{"compound": "bare copper(111)", "system": "reaction [C6H5O]* + HfCl4 → Cl* + [C6H5O]HfCl3 at a full inhibitor layer of phenol (bound by phenol → C6H5O* + ½ H2; 4.7 per nm²), less one molecule per cell,, 1.48 nm² surface unit cell", "method": "r2SCAN+rVV10", "remark": "not checked against measurements", "overall reaction energy, separated reactants to separated products [eV]": -0.47}
{"compound": "bare molybdenum(110)", "system": "MoF6 adsorbed on a full inhibitor layer of butanethiol (bound by BuSH → C4H9S* + ½ H2; 5.9 per nm²), 1.54 nm² surface unit cell", "method": "transition-state theory on rev-vdW-DF2//r2SCAN+rVV10", "remark": "not checked against measurements; each molecule is taken to wait as the bound ion; the adsorbed precursor is ionized, so this holds only at about one per cell; with estimated vibrations", "Arrhenius desorption activation energy of the intact molecule at 400 °C [eV]": 1.13, "log10 of the first-order rate constant for molecular desorption in s⁻¹ at 250 °C": 4.4, "log10 of the first-order rate constant for molecular desorption in s⁻¹ at 400 °C": 6.9, "log10 of the first-order rate constant for molecular desorption in s⁻¹ at 550 °C": 8.4}
{"compound": "bare Ru(0001)", "system": "bis(cyclopentadienyl)dimethylhafnium adsorbed on a full inhibitor layer of trimethoxy(propyl)silane (bound by Si(nPr)(OMe)3 → SiC6H15O3* + ½ H2; 1.9 per nm²), 1.57 nm² cell", "method": "transition-state theory on optB88-vdW//r2SCAN+rVV10", "remark": "not checked against measurements; with estimated vibrations", "Arrhenius desorption activation energy of the intact molecule at 250 °C [eV]": 0.73, "log10 of the first-order rate constant for molecular desorption in s⁻¹ at 150 °C": 9.1, "log10 of the first-order rate constant for molecular desorption in s⁻¹ at 250 °C": 10.8, "log10 of the first-order rate constant for molecular desorption in s⁻¹ at 350 °C": 11.9}
{"compound": "amorphous SiO2 with 4.1 OH per nm²", "system": "reaction O-[C3H9Si]* + GaMe3 → O-GaMe2* + [C3H9Si]Me (GaMe3 = trimethylgallium) at a full inhibitor layer of (dimethylamino)trimethylsilane (bound by SiMe3(NMe2) + H* → SiC3H9* + C2H7N; 2.8 per nm²), 1.45 nm² cell", "method": "ωB97M-V//r2SCAN+rVV10", "remark": "not checked against measurements; one patch of a glass that a learned potential made; the slab has a lower form", "apparent activation energy relative to the separated reactants [eV]": 1.54, "activation barrier relative to the adsorbed state [eV]": 2.16, "E(adsorbed products) − E(separated reactants) [eV]": -0.16, "overall reaction energy, separated reactants to separated products [eV]": 0.30}
{"compound": "amorphous MoO3 with 4.1 OH per nm² (a model of molybdenum's native oxide), carrying the product of Mo(MeCp)(CO)2(NO) → Mo(MeCp)(CO)(NO)* + CO", "system": "reaction Mo(MeCp)(CO)(NO)* + H2 → MoH(MeCp)(CO)(NO)* + H* (with that H on an atom that held the fragment, with further changes of bonds), 1.46 nm² periodic slab, gas held at 10 Pa", "method": "transition-state theory on HSE06-D3(BJ)//r2SCAN+rVV10", "remark": "not checked against measurements; a spin crossing wasn't calculated; its electronic state is in doubt; one patch of a glass that a learned potential made; other bonds change too; the precursor's own reaction is doubtful", "common logarithm of the rate coefficient for the reverse process (per second) at 250 °C": -2.7}
{"compound": "bare W(110)", "system": "reaction C3H9Si* → CH3* + C2H6Si* at a full inhibitor layer of chlorotrimethylsilane (bound by SiMe3Cl → SiC3H9* + Cl*; 2.0 per nm²), 1.48 nm² cell", "method": "r2SCAN+rVV10", "remark": "this method missed its lab check on layers' densities and losses; the products may lie far above their lowest places", "heat of reaction at the DFT energy level (ΔE), to adsorbed products [eV]": 0.49}
{"compound": "amorphous HfO2 with 6.7 OH per nm²", "system": "reaction Hf(NMe2)4 → HfC8H24N4(H)* (in which the surface's O-H bond parts, with what it took from the surface in brackets; Hf(NMe2)4 = tetrakis(dimethylamido)hafnium) at a full inhibitor layer of benzotriazole (bound by benzotriazole + OH* → C6H4N3* + H2O; 4.2 per nm²), 1.19 nm² cell", "method": "optB88-vdW//r2SCAN+rVV10", "remark": "not checked against measurements; one patch of a glass that a learned potential made; the inhibitors move aside, over an unknown barrier", "apparent activation energy relative to the separated reactants [eV]": 1.29, "activation barrier relative to the adsorbed state [eV]": 2.38}
{"compound": "TiN(100) (clean surface)", "system": "reaction [CH3O3S]* + Mo(CO)6 → [CH3O3S]Mo(CO)5* + CO at a full inhibitor layer of methanesulfonic acid (bound by MeSO3H → CH3SO3* + ½ H2; 5.6 per nm²), less one molecule per cell,, 1.78 nm² periodic slab, gas held at 10 Pa", "method": "transition-state theory on r2SCAN+rVV10", "remark": "not checked against measurements; with estimated vibrations", "log10 k in s⁻¹ for the product desorption step at 250 °C": 8.4, "log10 of the fraction of impinging molecules that react at 250 °C": -12.0}
{"compound": "bare WC(0001), ending in W versus amorphous SiO2 with 4.1 OH per nm²", "system": "initial uptake of (cyclopentadienyl)tris(dimethylamido)hafnium with no inhibitor, 10 Pa precursor partial pressure", "method": "transition-state theory on rev-vdW-DF2//r2SCAN+rVV10 (no better than guessing on published processes)", "remark": "this method missed its lab check on sticking probabilities; first steps on ideal surfaces, not a film's selectivity; one patch of a glass that a learned potential made; the slab has a lower form; this approach missed its lab check on selectivity; uptake on WC(0001) may be too high", "log10 of the uptake rate on WC(0001) over that on SiO₂ at 150 °C": 0.0, "log10 of the uptake rate on WC(0001) over that on SiO₂ at 250 °C": 0.0, "log10 of the uptake rate on WC(0001) over that on SiO₂ at 350 °C": 0.0}
{"compound": "β-Si3N4(0001) with 6.0 OH and 6.0 NH per nm²", "system": "reaction Ru(C6H6)(chd) → Ru(C6H6)* + chd (Ru(C6H6)(chd) = (benzene)(1,3-cyclohexadiene)ruthenium), 1.50 nm² cell", "method": "r2SCAN+rVV10", "remark": "the slab has a lower form", "Ru-O distance of the bond formed in the reaction, in the product geometry [Å]": 2.15}
{"compound": "Si0.5Ge0.5(100), with OH on each dimer's Si and H on its Ge, on alternate sides of the row", "system": "Mo(CO)6 adsorbed, 1.22 nm² cell", "method": "r2SCAN+rVV10", "remark": "one random arrangement of the alloy", "Δμ per cell on adsorption (positive for positive end outward) [e Å]": -0.06, "zero-point energy correction to the adsorption energy [eV]": 0.02, "harmonic adsorption entropy at 250 °C and 1 bar [J/(mol K)]": -173}
{"compound": "H-passivated Si(100)-2×1 with each dimer atom bonded to one H", "system": "reaction Mo(NtBu)2(NMe2)2 → MoC12H30N4(H)* (in which the surface's Si-H bond parts, with what it took from the surface in brackets; Mo(NtBu)2(NMe2)2 = bis(tert-butylimido)bis(dimethylamido)molybdenum), 2.36 nm² surface unit cell", "method": "rev-vdW-DF2//r2SCAN+rVV10", "remark": "not checked against measurements", "E(adsorbed products) − E(separated reactants) [eV]": -0.37}
{"compound": "a-Al₂O₃ slab with 7.2 surface OH per nm²", "system": "trimethylindium adsorbed on a full inhibitor layer of (dimethylamino)trimethylsilane (bound by SiMe3(NMe2) + H* → SiC3H9* + C2H7N; 2.7 per nm²), less one molecule per cell,, 1.11 nm² surface unit cell", "method": "rev-vdW-DF2//r2SCAN+rVV10", "remark": "not checked against measurements; one patch of a glass that a learned potential made; the slab has a lower form", "E_ads of the molecule (negative = bound) [eV]": -1.08}
{"compound": "bare cobalt(0001)", "system": "reaction CoCp2 → Co(C5H5)* + C5H5* (CoCp2 = bis(cyclopentadienyl)cobalt) at a full inhibitor layer of butanethiol (bound by BuSH → C4H9S* + ½ H2; 6.1 per nm²), less one molecule per cell,, 1.47 nm² periodic slab, gas held at 10 Pa", "method": "transition-state theory on optB88-vdW//r2SCAN+rVV10", "remark": "not checked against measurements; a surface atom is drawn up, over an unknown barrier; from a constrained structure, not a true saddle; its electronic state is in doubt; the inhibitors move aside, over an unknown barrier; with estimated vibrations", "log k (base 10, k in s⁻¹) for the surface reaction from the adsorbed state at 250 °C": -30.0}
{"compound": "OH-terminated wz-CoO(0001), 5.7 bridge-bonded OH per nm², a model for cobalt's native oxide", "system": "reaction O-H* + Mo(C6H6)2 → O-Mo(C6H6)(C6H6·H)*, 1.40 nm² surface unit cell", "method": "rev-vdW-DF2//r2SCAN+rVV10", "remark": "r2SCAN+rVV10 missed its lab check on barriers; a lower path may exist; this method nearly closes the oxide's gap", "activation barrier relative to the adsorbed state [eV]": 1.58}
{"compound": "a-Ta₂O₅ (4.7 OH/nm²) bearing O-MoO₂(acac)* formed by O-H* + MoO₂(acac)2 → O-MoO₂(acac)* + Hacac", "system": "H2 adsorbed, 1.27 nm² surface unit cell", "method": "ωB97M-V//r2SCAN+rVV10", "remark": "not checked against measurements; one patch of a glass that a learned potential made; the precursor's own reaction is doubtful; the reference surface relaxed to a lower form; the slab has a lower form", "E_ads of the molecule (negative = bound) [eV]": -0.14}